Q: What does PBEsol give for the (001) Mg3Rh2Zn4 surface in C2/m (d_slab = 7.7 Å)?
A: The work function is 3.2 eV.

Q: What does HSE06 give for a neutral Te vacancy (V_Te) (site 4 of 4) in ordered PbS0.125Te0.875 in P-1 (cell size N_atoms = 32)?
A: The mean outward shift of the defect site's first shell of neighbours is -0.089 Å and the largest shift of a host atom is 0.455 Å.

Q: What does PBEsol give for La8SiGeP4Se2 in P-1?
A: The volume is 28 Å³/atom.

Q: What does HSE06 give for CaMgLaAg in P4mm (remark: doubtful: it includes the strain energy of another functional's geometry)?
A: The formation energy is -0.2 eV/atom.

Task: estimate the PET-OMat-S (machine-learned potential) result for Mn3Ge2 in R-3m.
Answer: volume 14 Å³/atom

Task: estimate the PBEsol result for the (110) surface of Al2Se3 in Imm2 (14.5 Å film).
Answer: ionization potential 6.2 eV

Q: What does rev-vdW-DF2 give for Ge on the Al site (Ge_Al) in Ta2WAl in P4/mmm (1 out of 8) (remark: doubtful: it includes the strain energy of another functional's geometry)?
A: The substitution energy is 0.2 eV.

Task: estimate the r2SCAN result for Mg on the Mn site (Mg_Mn) in MnCo2Al in Fm-3m (1 out of 8).
Answer: density of states within about 0.4 eV of the Fermi level 0.775 states/eV per atom, spin polarisation near the Fermi level 18.21 %, net spin moment of the cell 29.1 μB and largest spin moment on one atom 3.045 μB

Q: What does LAK give for a neutral Cs vacancy (V_Cs) in CsMg2Cd2As3 in P4mm (supercell size: 32 atoms, reference: pure elements) (remark: doubtful: it includes the strain energy of another functional's geometry)?
A: The formation energy is 3.0 eV.

As measured, Zn3N2 (Ia-3) has a formation enthalpy of -5.4 kcal/mol (298.15 K).
Task: estimate the r2SCAN+D3(BJ)-ATM result for Zn3N2 in Ia-3.
Answer: formation energy 0.0 eV/atom

Measurements on bulk UPdSn (CaIn2 type, P63/mmc) find a band gap of 0 eV (a metal, no gap).
Q: What does PBEsol give for the (10-10) UPdSn surface in P6_3/mmc (d_slab = 8.5 Å)?
A: The calculated band gap is 0.0 eV.

Task: estimate the LDA result for RuIr3 in C2/m.
Answer: density of states within about 0.4 eV of the Fermi level 0.921 states/eV per atom

Q: What does r2SCAN+D3(BJ) give for RuRh3Al4 in Pmmm?
A: The density of states within about 0.4 eV of the Fermi level is 0.175 states/eV per atom.

In experiments on bulk ZnTiO3 (R-3), the band gap is 3.06 eV.
Q: What does HSE06 give for the (10-11) ilmenite-type zinc metatitanate surface in R-3 (d_slab = 16.7 Å)?
A: The calculated band gap is 4.6 eV.

Q: What does HSEsol give for Mg2ZnO3 in Cmc2_1?
A: The calculated smallest direct gap is 4.147 eV.

Q: What does MACE-MPA-0 (machine-learned potential) give for a neutral native Pd interstitial (Pd_i) in UPdSb2 in P4/nmm (supercell size: 32 atoms, reference: pure elements)?
A: The formation energy is 0.4 eV.

Q: What does PBEsol give for the (010) surface of TaO2 in P21/c (9.6 Å film)?
A: The surface energy is 1.2 J/m2.

Q: What does LDA give for neutral H in an interstitial position (H_i) in potassium dichloroiodate (KICl2) in R-3m (cell size N_atoms = 28)?
A: The net spin moment of the cell is 1 μB and the largest spin moment on one atom is 0.606 μB.

Q: What does r2SCAN+rVV10 give for the (010) VCr5 surface in Cmmm (d_slab = 12.0 Å)?
A: The density of states within about 0.2 eV of the Fermi level is 0.702 states/eV per atom.

Q: What does LDA give for the (010) K2AuAgO4 surface in Amm2 (d_slab = 8.6 Å)?
A: The electron affinity is 3.8 eV.

Q: What does vdW-DF-cx give for Y on the Ba site (Y_Ba) (next to 5 Ba and 4 Ga) in Ba4AuGa in P4/mmm (1 out of 16)?
A: The density of states within about 0.4 eV of the Fermi level is 0.879 states/eV per atom.

Task: estimate the BEEF-vdW result for V9Zn2Si16 in P1 (pair in the far arrangement) (remark: doubtful: it includes the strain energy of another functional's geometry).
Answer: interaction energy of the pair (negative for attraction) 0.172 eV

Task: estimate the SOGGA result for Ni on the B site (Ni_B) in wurtzite boron phosphide in P6_3mc (1 out of 36) (remark: doubtful: the moment doesn't fit the electron count, so bands are partly filled on this k-mesh).
Answer: net spin moment of the cell 0.771 μB and largest spin moment on one atom 0.265 μB

Q: What does SCAN+rVV10 give for the (110) ScPt2In surface in P4/mmm (d_slab = 12.1 Å) (remark: doubtful: it includes the strain energy of another functional's geometry)?
A: The surface energy is 1.2 J/m2.